Computed values

formula  space group  system  method  result
monoclinic Al2 In1 N3  Cm  +1.6% biaxial strain in the (100) plane  DFT (PBE)  length of lattice vector a 11.94 Å; lattice parameter b 3.306 Å; cell length c 7.869 Å; crystallographic density D$_x$ 4.666 g/cm³; average nearest-neighbor distance ⟨d$_{NN}$⟩ 1.955 Å; smallest first-neighbour distance of aluminum 1.863 Å
rhombohedral Ta1 Te2  R-3m  -3% uniaxial strain along [11-20]  PBE+D3(BJ)  electronic density of states near the Fermi level (within about 0.2 eV) 0.670 states/eV per atom; mean magnitude of the group velocity on the Fermi surface 4.822 10⁵ m/s; energy relative to the unstrained structure 6.683 meV/atom; σ$_{uniaxial}$ (tensile > 0) -2.880 GPa